rhombohedral COTe (space group R3m, no. 160), +1% uniaxial strain along [11-20]
functional: vdW-DF-cx
calculated smallest direct gap: 2.983 eV

PtNi7 (space group P-6m2)
functional: MACE-MPA-0 (machine-learned potential)
remark: without LO-TO splitting
highest zone-center phonon: 262 cm-1